First-principles data

DFT (PBEsol) run on Zn3HgS3Se in R3m finished: elastic Debye temperature = 262.7 K
hybrid DFT (HSE06) run on Mo2HfTaP4 in Pmm2 finished: elastic Debye temperature = 510.7 K
DFT (PBEsol) run on AgLaPtAu in R3m finished: elastic Debye temperature = 181.0 K
DFT (PBEsol) run on RhAsTe in Pmn21 finished: elastic Debye temperature = 346.0 K